Computed values

BaLa2O4 (Pnma) / r²SCAN+rVV10 / net moment: 0.00 μB per atom
HgCu₄Nd (F4̄3m) / DFT-r2SCAN (remark: 4f moments left out) / net moment: 0.00 μB per atom
Sc₅O₅N (C2/m) / DFT-r2SCAN / net moment: 0.00 μB per atom
AuNa₂ (I4/mcm) / DFT-r2SCAN / net moment: 0.00 μB per atom
chalcopyrite BeGeN₂ / DFT-r2SCAN / net moment: 0.00 μB per atom
GaInAg₂S₄ (I4̄2m) / DFT-HSE06 / net moment: 0.00 μB per atom
AlNi₃Ca₃ (Cmcm) / DFT-r2SCAN / net moment: 0.00 μB per atom
PdSe₂O₅ (C2/c) / HSE06+D3 / net moment: 0.00 μB per atom
RuBaO₄ (I4₁/a) / DFT-r2SCAN / net moment: 0.00 μB per atom
Ga₄Zr₅ (P6₃/mcm) / DFT-PBEsol / net moment: 0.00 μB per atom
Al₂SbP (R3m) / DFT-r2SCAN / net moment: 0.00 μB per atom
PdPt4Sb2 (I4/mcm) / r²SCAN+rVV10 / net moment: 0.00 μB per atom
WMn2B4 (Immm) / DFT-r2SCAN / net moment: 0.60 μB per atom
RuP₄ (P2₁/c) / DFT-r2SCAN / net moment: 0.00 μB per atom
Ca7Tl3N2 (Cmmm) / DFT-r2SCAN / net moment: 0.00 μB per atom
AuCs₃Ge₄ (Pmmn) / DFT-r2SCAN / net moment: 0.00 μB per atom
Sn₂Se₃ (P3̄m1) / rev-vdW-DF2 / net moment: 0.00 μB per atom
NaCl-type CaTe / DFT-r2SCAN / net moment: 0.00 μB per atom
Sc₄N₃ (R3̄m) / DFT-r2SCAN / net moment: 0.00 μB per atom
MgCu₂GeTe₄ (I4̄2m) / r²SCAN+rVV10 / net moment: 0.00 μB per atom
Pr₂C₂Te (C2/c) / DFT-r2SCAN (remark: 4f moments left out) / net moment: 0.00 μB per atom
KGe₂N₃ (Cmc2₁) / r²SCAN+rVV10 / net moment: 0.00 μB per atom
B₂CS (I4̄2d) / DFT-r2SCAN / net moment: 0.00 μB per atom
Mg₇CuO₈ (P4/mmm) / r²SCAN+U (remark: the magnetic order is undecided) / net moment: 0.00 μB per atom
Ga4Se3S (P63mc) / r²SCAN+D4 / net moment: 0.00 μB per atom
HgBiCs₂I₆ (Fm3̄m) / r²SCAN+rVV10 / net moment: 0.00 μB per atom
TaBa₃Sb₃O (Pnma) / r²SCAN+rVV10 / net moment: 0.00 μB per atom
CrB-type SrSi / optB86b-vdW / net moment: 0.00 μB per atom
Ba₄O₃ (Pm3̄m) / optB86b-vdW / net moment: 0.00 μB per atom
SnIn₂K₂O₆ (C2/m) / DFT-r2SCAN / net moment: 0.00 μB per atom
Y5Cu2Te2 (Cmce) / r²SCAN+rVV10 (remark: the magnetic order is undecided) / net moment: 0.08 μB per atom
Pb5Sb8S17 (C2/c) / r²SCAN+rVV10 / net moment: 0.00 μB per atom